{"compound": "GaF3(01-12) slab at its fivefold-coordinated site", "system": "reaction Ga* + F* + H2O(g) → Ga(OH)* + HF(g) at a top Ga atom (originally bonded to 5 F), periodic surface cell, 2.01 nm² in area", "method": "RPBE//r2SCAN+rVV10", "remark": "not checked against measurements", "reaction energy of the ligand's uptake [eV]": -0.17}
{"compound": "amorphous InGaZnO4 with a low mass density of 5.53 g cm⁻³", "system": "In atom (bonded to 5 O; 3.72 Å from the defect) at an O vacancy with one H 2.6 Å away (charge -1; as H on metal; the missing O was bonded to 2 In and 1 Zn; the metals nearest to the vacant site are In at 1.5 Å, In at 1.9 Å, Zn at 3.3 Å, Zn at 3.4 Å and Zn at 3.5 Å)", "method": "DFT (r2SCAN)", "remark": "not checked against measurements; a learned potential made the glass; the structure isn't a minimum in HSE06; metals trap two of the electrons, and in HSE06 such forms are almost never as stable as charge +1; without the cell's charged background, about 0.2 eV higher per unit of positive charge; with the core hole its sign may differ", "initial-state In 1s binding-energy shift (relative to its element's mean in the defect-free film) [eV]": -0.29, "initial-state In 1s binding-energy shift (relative to the same atom without the defect) [eV]": -0.05}
{"compound": "formation of cyclo[C(O)CH2CH2CHCHCH2CH2CH]* and H* from cyclo[CH(O)CH2CH2CHCHCH2CH2CH]* on the Pt(111) facet", "method": "RPBE//rev-vdW-DF2", "remark": "the barrier may be far too high, as the top wasn't joined to the reactant; no saddle, as the path falls straight to the products", "energy of the proposed path's top above the adsorbed reactant [eV]": 0.24}
{"compound": "ferroelectric LiNbO3", "space_group": "R3c", "system": "interstitial F", "method": "DD-RSH-CAM", "remark": "the guest may have taken a host atom's site; this charge state isn't settled", "distance from the F atom to its nearest neighbour, Nb (charge +3) [Å]": 2.07, "distance from the F atom to its nearest neighbour, Li (charge +2) [Å]": 2.15, "distance from the F atom to its nearest neighbour, Li (charge +1) [Å]": 2.08}
{"compound": "H-terminated Si(100)-(2×1) (one H per dimer atom)", "system": "etch step (*Si)2(*SiH)Si(NH2) + HCl(g) → (*Si)2SiCl(NH2) + *SiH2 (HCl breaking the Si-Si dimer bond), simulation box with 1.18 nm² in-plane area", "method": "r2SCAN+rVV10", "remark": "not checked against measurements; a proton is already shared or passed in the adsorbed state", "adsorption energy before reaction (negative if bound) [eV]": -0.65}
{"compound": "clean Cu2O(111)", "system": "O atom (bonded to H and C) of intact adsorbed HCOOH, adsorption density 0.81 nm⁻²", "method": "r2SCAN on r2SCAN+rVV10 geometries", "remark": "another termination may be more stable; the surface is metastable, as it has a lower form; partly dissociated, with a bond stretched by over 18%; includes a rearrangement of the slab", "Bader charge of O (ground state) [e]": -1.22}
{"compound": "an O vacancy in amorphous Sn-Zn oxide (Sn:Zn = 1:1)", "system": "mean over 10 sites with 2 Sn + 1 Zn around the O site", "method": "hybrid DFT (HSE06)", "remark": "a learned potential made the glass; not checked against measurements; the RPA puts such levels lower in energy; some of its traps are shallow in r2SCAN, and may ionise in a larger cell", "transition level below conduction band (+2/0, after any downhill hop at each charge) [eV]": -0.15}
{"compound": "bare W(110) surface", "system": "reaction SiH3(NiPr2) → SiH3* + NiPr2* (dissociative adsorption), slab model with a 1.13 nm² lateral cell", "method": "r2SCAN+rVV10", "Bader charge of the reacting W atom at the transition state [e]": 0.50, "Bader charge of the reacting Si atom at the transition state [e]": 1.32, "Bader charge of the reacting N atom at the transition state [e]": -1.14}
{"compound": "H diffusion along the Σ11 (113)[1-10] symmetric tilt grain boundary in bcc Mo", "method": "DFT (r2SCAN)", "remark": "this method missed its lab check", "segregation energy from its most stable site in bulk Mo (negative if bound) [eV]": -0.92}
{"compound": "ferroelectric SrBi2Ta2O9", "system": "interstitial Mn atom (Mn_{i}), Δμ_i = 0 for all elements, relative to the elemental phases", "method": "hybrid DFT (HSE06)", "remark": "a lower state may be missing; a hybrid suits this metal reservoir poorly; not checked against measurements", "formation energy with Fermi level at valence band top (charge +1) [eV]": -2.21}
{"compound": "β-Ga2O3", "space_group": "C2/m", "system": "Mg on Ga's site next to a vacancy of Ga, on the Ga site with 4 O neighbours at a mean 1.84 Å and the Ga site with 4 O neighbours at a mean 1.84 Å, net spin 2 μB at charge +2 and 1 μB at charge +1", "method": "hybrid DFT (HSE06)", "remark": "the same atoms are lower as another defect", "transition level above valence band (+2/+1) [eV]": 0.62, "transition level below conduction band (+2/+1) [eV]": 3.59}
{"compound": "amorphous mixed oxide of indium, gallium and zinc in the atomic proportions 5:1:6", "system": "In atom (with a share of the trapped electrons; neighbours O at 2.12, 2.24, 2.33 and 2.45 Å; nearest metal In at 2.99 Å; 2.13 Å from the defect) at an O vacancy holding one H (charge -1; as H on metal; the missing O was bonded to 4 In; nearest metals In at 1.5 Å, In at 2.1 Å, In at 2.2 Å, In at 2.5 Å and Zn at 3.7 Å)", "method": "DFT (r2SCAN)", "remark": "such values missed their lab check, which had only other elements; a learned potential made the glass; it may ionize in a larger cell; metals trap two of the electrons, and in HSE06 such forms are almost never as stable as charge +1", "quadrupole coupling C_Q of ¹¹⁵In [MHz]": -335, "field-gradient asymmetry η": 0.08}
{"compound": "amorphous mixed oxide of indium, gallium and zinc in the atomic proportions 3:1:1", "system": "In atom (bonded to 4 O; to 5 O without the defect; 2.72 Å from the defect) at an O vacancy (charge +2; the missing O was bonded to 4 In; nearest metals In at 2.2 Å, In at 2.5 Å, In at 2.6 Å, In at 2.7 Å and In at 3.1 Å)", "method": "LAK on r2SCAN geometries", "remark": "such values missed their lab check, which had only other elements; a learned potential made the glass", "quadrupole coupling C_Q of ¹¹⁵In [MHz]": -191}
{"compound": "gaseous Fe(CO)2(NO)2", "system": "name: dicarbonyldinitrosyliron", "method": "binary-encounter-Bethe (BEB) theory on G0W0 levels//ωB97X-D3(BJ)", "remark": "not checked against measurements; spin-contaminated", "electron-impact ionization rate coefficient (Maxwellian electrons, kT = 2 eV) [m³/s]": 4.6e-16, "electron-impact ionization rate coefficient (Maxwellian electrons, kT = 3 eV) [m³/s]": 3e-15, "electron-impact ionization rate coefficient (Maxwellian electrons, kT = 5 eV) [m³/s]": 1.8e-14, "electron-impact ionization rate coefficient (Maxwellian electrons, kT = 10 eV) [m³/s]": 9.3e-14}
{"compound": "a-SiO2 slab carrying 1.4 free OH per nm² of surface", "system": "etch step (*O)SiF3 + HF(g) + NH3(g) → *OH + NH3(g) + SiF4(g) (HF breaking the last Si-O back bond, with NH3 as the proton's relay; once the site has reacted with 2 HF), four-coordinate Si site, Si-F = 1.56/1.57/1.58 Å and Si-O = 1.59 Å in the initial state, 1.59 Å bond dissociates, 1.45 nm² periodic cell", "method": "r2SCAN+rVV10", "remark": "one patch of a glass that a learned potential made; one site of one small amorphous model; the saddle covers only a later part of the step; the surface is metastable, as it has a lower form; charges from the smooth valence density", "Bader charge of the reacting O atom at the transition state [e]": -1.50, "Bader charge of the reacting Si atom at the transition state [e]": 3.29, "Bader charge of the reacting F atom at the transition state [e]": -0.83, "Bader charge of the reacting N atom at the transition state [e]": -1.28}
{"compound": "hydrogen ingress at the (0001) face of titanium", "system": "H coverage 1.9 × 10¹⁴ cm⁻², on-surface → subsurface (to 2.15 Å depth), lowest-energy site for each, w/o tunneling", "method": "RPBE + harmonic transition-state theory on rescaled rev-vdW-DF2 geometries and vibrations", "remark": "the same calculation in rev-vdW-DF2 missed its lab check; magnetic, but relaxed without spin", "log10 of the rate constant in s⁻¹ (200 °C)": 2.2, "log10 of the rate constant in s⁻¹ (300 °C)": 4.1, "log10 of the rate constant in s⁻¹ (400 °C)": 5.5}
{"compound": "gas-phase metathesis of VCl4 with SiH3N(CH3)2 to form V(N(CH3)2)Cl3 and SiH3Cl", "method": "ωB97X-D3(BJ)", "activation entropy at 298 K and 1 bar (from separated reactants, doublet path) [J/(mol K)]": -195.7, "zero-point contribution to the activation enthalpy (from separated reactants, doublet path) [kJ/mol]": 8.5}
{"compound": "gaseous Ir(CO)3(NO)", "system": "name: tricarbonyl(nitrosyl)iridium", "method": "binary-encounter-Bethe (BEB) theory on G0W0 levels//ωB97X-D3(BJ)", "remark": "not checked against measurements", "total electron-impact ionization cross section at 10 eV [Å²]": 0.328, "total electron-impact ionization cross section at 12 eV [Å²]": 1.20, "total electron-impact ionization cross section at 15 eV [Å²]": 2.61, "total electron-impact ionization cross section at 20 eV [Å²]": 5.62, "total electron-impact ionization cross section at 30 eV [Å²]": 11.1, "total electron-impact ionization cross section at 50 eV [Å²]": 16.2}
{"compound": "zinc-blende CdTe", "space_group": "F-43m", "system": "vacancy of Te, in its lowest form at each charge", "method": "DD-r2SCAN", "remark": "not checked against measurements", "transition level above valence band (+2/0) [eV]": 1.16, "pressure coefficient of the transition level's height above the valence band (+2/0) [meV/GPa]": -189, "pressure coefficient of the transition level's depth below the conduction band (+2/0) [meV/GPa]": 273}
{"compound": "clean β-Si3N4(0001) slab", "system": "N atom (bonded to 2 C and Ti, and to Si of the surface; one of 3 alike) of intact adsorbed Ti(NMe2)4, adsorption density 0.67 nm⁻²", "method": "r2SCAN ΔSCF on r2SCAN+rVV10 geometries", "remark": "not checked against measurements; the surface is metastable, as it has a lower form; at best metastable, as a reacted form is lower", "core-level N 1s binding-energy shift (relative to N bonded to 2 C and Ti in gaseous Ti(NMe2)4) [eV]": 2.45, "initial-state part of the N 1s shift (relative to N bonded to 2 C and Ti in gaseous Ti(NMe2)4) [eV]": 3.57, "final-state (screening) part of the N 1s shift (relative to N bonded to 2 C and Ti in gaseous Ti(NMe2)4) [eV]": -1.12}
{"compound": "surface reaction HCOOH_ads → CHOH_ads + O_ads on Ir(211) with 9.1 × 10¹⁴ cm⁻² of preadsorbed CO", "system": "slab area 1.09 × 10⁻¹⁴ cm² per cell", "method": "r2SCAN+rVV10//rev-vdW-DF2", "remark": "the same calculation in rev-vdW-DF2 missed its lab check on clean surfaces' barriers; the barrier may be too high, as the path starts above the reactants' lowest state", "activation barrier from the adsorbed reactant [eV]": 1.47, "reverse activation barrier from the separately adsorbed products [eV]": 0.44, "energy of the transition state relative to the gas-phase reactant [eV]": 0.58, "energy of the transition state less that on the clean surface, both relative to the gas [eV]": 1.25}
{"compound": "the reaction NO* → N* + O* on Al-terminated D023-ZrAl3(110)", "method": "RPBE//rev-vdW-DF2", "activation barrier from the adsorbed reactant [eV]": 0.15}
{"compound": "BN", "space_group": "F-43m", "system": "C atom occupying a B lattice site complexed with a C atom occupying a B lattice site (C_{B}–C_{B}), charge -1, spin 1/2, about C1 symmetry, nucleus: B with 4 N at 1.55 to 1.61 Å, 2.65 Å from the atom with the most spin", "method": "hybrid DFT (HSE06)", "remark": "this charge is never the stable one; the sign means little, as η is near 1", "quadrupole coupling eQVzz/h of ¹¹B [MHz]": 0.48, "field-gradient asymmetry η": 0.92}
{"compound": "4H-SiC", "space_group": "P6_3mc", "system": "O atom occupying a C lattice site complexed with a B atom occupying a Si lattice site (O_{C}–B_{Si}), 4H structure, net charge 0, Cs-symmetric geometry", "method": "DFT (r2SCAN)", "mean distance from B to 3 C neighbours (for the defect's B) [Å]": 1.657, "mean distance from O to 3 Si neighbours (for the defect's O) [Å]": 1.844, "net spin moment [μB]": 1}